With r²SCAN, we obtain for ZnGa₂TeO₆ in C2/c a bulk elastic modulus of 110 GPa. In experiments on Pb2O(CO3) (P212121), the formation enthalpy is -219.5 kcal/mol (298 K). Calculations on shannonite (Pb₂O(CO₃)) with r²SCAN yield an E_f of -1.44 eV per atom. With HSE, we obtain for LaAtBr in Cmcm a calculated band gap E_g of 0.00 eV. With r2SCAN+U, we obtain for MnNpF₆ in Fm3̄m a volume of 19.5 Å^3/atom.